Calculated properties

When monoclinic Hf2Mo2C3 (001) (C2/m, no. 12) (10.4 Å film) is calculated with DFT (PBEsol), the surface energy is 2.58 J/m². When tetragonal PdCu8 (100) (I4/mmm, no. 139) (15.3 Å film) is calculated with hybrid DFT (HSE06), the work function is 4.23 eV. We ran HISS on orthorhombic Nb6Mn5Ru (001) (Immm, no. 71) (6.5 Å film) and found that its theoretical band gap is 0.00 eV. We ran hybrid DFT (HSE06) on RhAl3 (P63/mmc) and found that its density of states within about 0.2 eV of the Fermi level is 0.150 states/eV per atom. We ran PET-OMat-S (machine-learned potential) on tetragonal Sc2Pd2Sn (P4/mbm, no. 127) and found that its shear modulus (Hill average) is 36.47 GPa, its Young's modulus (Hill average) is 97.38 GPa, its elastic constant C11 is 149.4 GPa, its elastic constant C12 is 73.21 GPa, its elastic constant C13 is 79.23 GPa and its elastic constant C33 is 125.4 GPa. We ran DFT (LDA) on an Ag dopant on a Ti site in tetragonal Ti4O5 (I4/m, no. 87) (1 in 16) (remark: doubtful: it includes the strain energy of another functional's geometry) and found that its substitution energy is 5.50 eV. We ran SevenNet-0 (machine-learned potential) on monoclinic Cs2AuCdO (P2_1/m, no. 11) (remark: doubtful: it relaxed to a cell whose proportions differ from the given one's by over 8%) and found that its formation energy is -0.68 eV per atom. When cubic Pd2AgSn (110) (Fm-3m, no. 225) (4.5 Å film) is calculated with hybrid DFT (HSE06), the density of states within about 0.2 eV of the Fermi level is 0.339 states/eV per atom. We ran hybrid DFT (HSE06) on a neutral Pd-on-Ni antisite defect (4-fold site) in tetragonal La2PdNi3As4 (P-4m2, no. 115) (30-atom cell) and found that its density of states within about 0.4 eV of the Fermi level is 0.322 states/eV per atom. We ran SevenNet-0 (machine-learned potential) on a N dopant on an O site (4-fold site) in rhombohedral La4Zr3O12 (R-3, no. 148) (1 in 24) and found that its substitution energy is 4.82 eV. We ran AM05 on trigonal BaOsTeO6 (P312, no. 149) and found that its largest spin moment on one atom is 0.980 μB. When trigonal ordered Cd0.5Hg0.5S (11-20) (P3m1, no. 156) (6.2 Å film) is calculated with DFT (PBEsol), the mean distance to the nearest neighbour is 2.456 Å, the distance between the film's outermost nuclei is 4.418 Å and the shortest distance between two atoms is 2.410 Å. We ran DFT (r2SCAN) on a Li dopant on a Ru site in orthorhombic RuB2 (1 in 8) and found that its substitution energy is 2.29 eV. We ran DFT (LDA) on a N dopant on an O site in tetragonal BaSr3Sb2O (I4mm, no. 107) (1 in 5) (remark: doubtful: it includes the strain energy of another functional's geometry) and found that its substitution energy is 4.51 eV. When tetragonal CaPtPdGa2 (P4/nmm, no. 129) is calculated with AM05, the density of states within about 0.4 eV of the Fermi level is 0.478 states/eV per atom. We ran DFT (PBEsol) on the (100) surface of YFePdSi2 (I-4m2) (9.9 Å film) and found that its mean distance to the nearest neighbour is 2.456 Å, its distance between the film's outermost nuclei is 8.255 Å and its shortest distance between two atoms is 2.296 Å.